Computed values

With PBEsol, we obtain for CsCl-type SiRu (space group Pm-3m) (at 3 GPa) an electronic density of states near the Fermi level (within about 0.2 eV) of 0.128 states/eV per atom.
Calculations on Cu4CoPtNi2 (space group P4/mmm) with WC yield an electronic density of states near the Fermi level (within about 0.2 eV) of 1.220 states/eV per atom, a spin polarization around the Fermi energy of -63.62 % and a largest atomic spin magnetic moment of 1.649 μ_B.
Calculations on PdInAl (space group F-43m) with PBEsol yield an electronic density of states near the Fermi level (within about 0.2 eV) of 0.374 states/eV per atom and a Fermi-surface average of vF of 11.47 10⁵ m/s.
With r²SCAN, we obtain for MoOS (space group P4/nmm) (using the ZrOS cell parameters) an electronic density of states near the Fermi level (within about 0.2 eV) of 0.925 states/eV per atom.
With PBE, we obtain for MnFeCo2Ni4 (space group C2/m) (-1.2% strain applied along the [001] axis) an electronic density of states near the Fermi level (within about 0.2 eV) of 1.009 states/eV per atom, a spin polarization around the Fermi energy of -11.29 % and a largest atomic spin magnetic moment of 2.796 μ_B.
Calculations on MgPt2 (space group Fd-3m) with PBE (remark: doubtful) yield an electronic density of states near the Fermi level (within about 0.2 eV) of 0.696 states/eV per atom.
Calculations on CoCu (space group P3m1) (+0.5% biaxial strain in the (0001) plane) with PBE yield an electronic density of states near the Fermi level (within about 0.2 eV) of 0.727 states/eV per atom, a spin polarization around the Fermi energy of -53.19 %, a largest atomic spin magnetic moment of 1.694 μ_B, an energy relative to the unstrained structure of 0.458 meV atom⁻¹ and a half-trace of the in-plane stress tensor (compression negative) of 1.859 GPa.
With PBEsol, we obtain for RuCoAl2 (space group P21) an electronic density of states near the Fermi level (within about 0.2 eV) of 0.774 states/eV per atom.
With r²SCAN, we obtain for Ta2TiC3 (space group P-3m1) an electronic density of states near the Fermi level (within about 0.2 eV) of 0.309 states/eV per atom.
Calculations on HfWN2 (space group P-6m2) with r2SCAN+rVV10 yield an electronic density of states near the Fermi level (within about 0.2 eV) of 0.152 states/eV per atom and a Fermi-surface average of vF of 2.763 10⁵ m/s.
With WC, we obtain for TiMo (space group R-3m) an electronic density of states near the Fermi level (within about 0.2 eV) of 1.245 states/eV per atom, a Fermi-surface average of vF of 4.142 10⁵ m/s and a relative energy E_rel (reference: Cmmm structure) of 263.2 meV atom⁻¹.
With revTPSS, we obtain for TaW4Ru3 (space group Cmmm) (using the TaW4Mo3 cell parameters) an electronic density of states near the Fermi level (within about 0.2 eV) of 1.217 states/eV per atom.
With SCAN, we obtain for PdIrGe (space group P63/mmc) an electronic density of states near the Fermi level (within about 0.2 eV) of 0.522 states/eV per atom.
Calculations on AgIn (space group R-3m) with r²SCAN yield an electronic density of states near the Fermi level (within about 0.2 eV) of 0.350 states/eV per atom.
With PBEsol, we obtain for RuNiAl2 (space group P4/mmm) ([100]–[001] shear strain: +4.5%) an electronic density of states near the Fermi level (within about 0.2 eV) of 0.350 states/eV per atom, a Fermi-surface average of vF of 5.280 10⁵ m/s, an energy relative to the unstrained structure of 9.150 meV atom⁻¹ and a shearing stress (τ) of 5.173 GPa.
Calculations on SrPbO3 (space group Pm-3m) with LAK (remark: doubtful) yield an electronic density of states near the Fermi level (within about 0.2 eV) of 0.075 states/eV per atom.
With r²SCAN, we obtain for Fe2PtNi (space group Pmmm) an electronic density of states near the Fermi level (within about 0.2 eV) of 0.560 states/eV per atom, a Fermi-surface average of vF of 4.882 10⁵ m/s, a spin polarization around the Fermi energy of -51.65 % and a largest atomic spin magnetic moment of 3.013 μ_B.
Calculations on Ta3WC4 (space group C2/m) with PBE yield an electronic density of states near the Fermi level (within about 0.2 eV) of 0.327 states/eV per atom.
Calculations on Ti2MnFe (space group P4/mmm) (+0.75% (001) biaxial strain) with r²SCAN (remark: doubtful) yield an electronic density of states near the Fermi level (within about 0.2 eV) of 0.648 states/eV per atom, a Fermi-surface average of vF of 3.619 10⁵ m/s, a spin polarization around the Fermi energy of -56.96 % and a largest atomic spin magnetic moment of 1.534 μ_B.
Calculations on cubic Laves phase ScAl2 (-1.5% strain applied along the [111] axis) with PBEsol yield an electronic density of states near the Fermi level (within about 0.2 eV) of 0.605 states/eV per atom, an energy relative to the unstrained structure of 2.083 meV atom⁻¹ and a uniaxial stress (+ tensile, − compressive) of -2.607 GPa.
Calculations on Mo4IrPt2Ag (space group Pmm2) (+0.75% biaxial strain in the (001) plane) with r²SCAN yield an electronic density of states near the Fermi level (within about 0.2 eV) of 0.643 states/eV per atom, an energy relative to the unstrained structure of 2.825 meV atom⁻¹ and a half-trace of the in-plane stress tensor (compression negative) of 3.998 GPa.
With PBEsol, we obtain for WMo (space group P2/m) (+2% biaxial strain in the (001) plane) an electronic density of states near the Fermi level (within about 0.2 eV) of 0.542 states/eV per atom, an energy relative to the unstrained structure of 19.17 meV atom⁻¹ and a half-trace of the in-plane stress tensor (compression negative) of 9.572 GPa.
With PBE, we obtain for tungsten triselenide (space group P4/nmm) (remark: doubtful) an electronic density of states near the Fermi level (within about 0.2 eV) of 0.307 states/eV per atom.
With optB86b-vdW, we obtain for rhodium diselenide (space group P63/mmc) an electronic density of states near the Fermi level (within about 0.2 eV) of 0.742 states/eV per atom.